First-principles data

- elementary step Si<sub>2</sub>H<sub>6</sub>* → SiH<sub>3</sub>SiH<sub>2</sub>* + H* on the F-precovered (5.1 per nm²) Si-terminated IrSi(011) surface, axes b < a < c, 1.57 nm² surface supercell: harmonic transition-state theory on r2SCAN+rVV10//rev-vdW-DF2 (remark: the same calculation in rev-vdW-DF2 missed its lab check on clean surfaces' barriers; an adsorbed state may be short-lived; it may split as it lands) lg(k<sub>fwd</sub>/s⁻¹) at 200 °C 11.5, lg(k<sub>fwd</sub>/s⁻¹) at 300 °C 11.6, lg(k<sub>fwd</sub>/s⁻¹) at 400 °C 11.7
- amorphous In-Ga-Zn oxide (In:Ga:Zn = 1:1:4), Ga atom (bonded to 4 O; 3.97 Å from the defect) at interstitial H (charge -1; as H on metal; nearest metals Zn at 1.6 Å, Zn at 1.7 Å, In at 2.9 Å, In at 2.9 Å and Zn at 3.0 Å): r2SCAN (remark: such values missed their lab check; a learned potential made the glass; usually not the lowest form at this charge) ⁷¹Ga QCC (C_Q) 11.4 MHz, quadrupole asymmetry parameter η 0.49
- Ge–Si bond cleavage in GeH(SiH<sub>3</sub>)<sub>2</sub>-SiH<sub>3</sub> (a cluster model of SiGe) by NH<sub>2</sub>O⁻ in aqueous solution, direct mechanism with no adduct intermediate, 3 additional explicit waters, etchant concentration 1 mol/L: r2SCAN-D4/SMD//B3LYP-D4 (remark: this method missed its lab check; the change with temperature is unreliable; ωB97M-V's barriers for Ge and SiGe are far above those from measured etch rates) base-10 logarithm of the per-bond Eyring rate in s⁻¹ at 80 °C and an etchant concentration of 1 mol L⁻¹ -7.8
- gaseous SiMe(NCO), name: (isocyanato)(methyl)silicon: binary-encounter-Bethe (BEB) theory on G0W0 levels//ωB97X-D3(BJ) (remark: not checked against measurements) total electron ionization cross section at 10 eV 0.229 Å², total electron ionization cross section at 12 eV 0.662 Å², total electron ionization cross section at 15 eV 1.74 Å², total electron ionization cross section at 20 eV 4.15 Å², total electron ionization cross section at 30 eV 7.69 Å², total electron ionization cross section at 50 eV 10.6 Å²
- ferroelectric orthorhombic HfO<sub>2</sub>, Mg–H complex (Mg<sub>Hf</sub>–H<sub>i</sub>), charge -1, C1 symmetry, atom: the defect's H, with 1 O and 1 Hf as neighbours: r2SCAN single-atom spring constant k<sub>max</sub> along the stiffest direction with all other atoms clamped 46.6 eV/Å², on-site force constant along the intermediate principal axis (all other atoms fixed) 2.83 eV/Å², self-force constant along the softest principal axis with the rest of the lattice frozen 1.60 eV/Å², decrease in harmonic zero-point energy on replacing hydrogen with deuterium 90 meV
- reaction Ir(C2H4)2(acac)* → Ir(C2H4)2* + acac* on Ir(211) precovered with 7.7 CO per nm², 1.82 nm² cell, acac: acetylacetonate: rev-vdW-DF2 (remark: this method missed its lab check on clean surfaces' barriers; the barrier may be too high, as the path starts above the reactants' lowest state; DFT didn't follow the whole path; it binds differently on the clean surface) change in transition-state energy from the clean surface, with both energies relative to the gas 2.63 eV
- a-In-Ga-O (cation ratio In:Ga = 1:2), O atom (bonded to 1 In and 2 Ga; 3.11 Å from the defect) at an O vacancy (charge 0; the missing O was bonded to 1 In and 2 Ga; nearest metals In at 1.7 Å, Ga at 1.8 Å, Ga at 2.8 Å, Ga at 3.1 Å and In at 3.3 Å): r2SCAN (remark: not checked against measurements; a learned potential made the glass; includes a lasting rearrangement of the glass; with the core hole its sign may differ) initial-state O 1s core-level binding energy shift relative to the O average in the defect-free film 0.18 eV, defect-induced initial-state shift in the O 1s binding energy of the same atom -0.08 eV
- O vacancy near the interface of SiO2 on Si3N4 (model 2), site in the amorphous SiO<sub>2</sub> film, 5.4 Å off interface 1, CN = 2 (Si): HSE06 (remark: one site in one model; one charge is only metastable; the carrier is trapped on other atoms nearby; its rebonding leaves an atom further out short of a bond; this method missed its lab check) Fermi level above the amorphous Si<sub>3</sub>N<sub>4</sub> VBM at which charge states +1 and 0 have equal formation energy -0.24 eV, energy from the +1/0 transition level up to the amorphous Si<sub>3</sub>N<sub>4</sub> CBM 4.69 eV, Fermi level above the amorphous SiO<sub>2</sub> VBM at which charge states +1 and 0 have equal formation energy 2.44 eV, energy from the +1/0 transition level up to the amorphous SiO<sub>2</sub> CBM 5.04 eV
- SrTiO<sub>3</sub> in the cubic Pm-3m structure with 4.17% of the O atoms replaced by Cl (2.1×10²¹ cm⁻³), non-SOC calculation, ordered array of neutral impurities, host at its undoped r2SCAN lattice constants: HSE06 on r2SCAN geometries (remark: not checked against measurements; forms that distort the whole host were lower) Fermi level referenced to the CBM in the charged, jellium-compensated undoped cell with as many conduction electrons 0.262 eV
- La at the Σ7 [-111] symmetric tilt boundary with a (321) boundary plane in bcc Mo, Γ = 1/0.93 atoms/nm²: RPBE (remark: the same calculation in r2SCAN missed its lab check) impurity segregation energy from substitutional solution in bulk molybdenum, energetically most favourable site (negative if bound) -2.36 eV
- alpha-quartz SiO<sub>2</sub>, C–vacancy complex (CSi–VO), overall spin moment 0 μB when the defect charge is -2, 1 μB when it is -3, metastable arrangement when it is -2: HSE06 (remark: it has rearranged away from the named sites; an unsure charge correction; one vibration describes it poorly; such values missed their lab check) Huang–Rhys factor on the q = -2 potential energy surface, starting from the q = -3 structure 55, effective phonon frequency ħΩ for charge state -2 in the -2/-3 configuration coordinate diagram 43 meV, effective phonon frequency ħΩ for charge state -3 in the -2/-3 configuration coordinate diagram 20 meV
- hydroxylated α-Al<sub>2</sub>O<sub>3</sub> (0001) slab with 15.3 bridging OH per square nanometre, one impact of a neutral 25 eV Ar atom, perpendicular incidence, aimed 0.1 Å off the highest Al atom, path 1.63 Å from H (0.8 Å above the top) and 1.67 Å from H (0.8 Å above the top), substrate at 0 K, depths from the host's highest atom, positive downward, negative above: r2SCAN molecular dynamics (remark: one trajectory, not a mean) projectile depth in the 1.2 fs snapshot -3.32 angstrom, projectile depth in the 7.1 fs snapshot -2.67 angstrom, projectile depth in the 13 fs snapshot -2.03 angstrom, projectile depth in the 19 fs snapshot -1.40 angstrom, projectile depth in the 27 fs snapshot -0.75 angstrom, projectile depth in the 30 fs snapshot -0.60 angstrom